Computed values

PBEsol predicts that Ni2Fe in P2/m (+1.8% shear strain between [010] and [001]) has a calculated E_gap of 0.0 eV.